YScIr6B in F-43m by DFT (PBEsol) => bulk modulus K 259 GPa